Computed values

With ωB97M-V//ωB97X-D3(BJ), we obtain for gaseous Hf(OMe)4(thf) (name: tetramethoxo(tetrahydrofuran)hafnium) an oxygen 2p content of the orbital vacated by vertical electron removal of 79 %, a hydrogen 1s content of the orbital vacated by vertical electron removal of 14 %, a carbon 2p content of the orbital vacated by vertical electron removal of 6 % and an RMS radius of the orbital vacated by vertical ionization of 2.3 Å.